DFT results

With r2SCAN, we obtain for BaRh4Sb2O12 [I4/m, no. 87] (remark: elastically unstable) an elastic constant (C16) of -44.0 GPa.
Calculations on MoTe2O7 [P21/c] with r2SCAN yield an elastic constant (C44) of 42.4 GPa, an elastic constant (C55) of 31.9 GPa, an elastic constant (C66) of 18.8 GPa, an elastic constant (C15) of 7.0 GPa, an elastic constant (C25) of 3.3 GPa and an elastic constant (C35) of 10.0 GPa.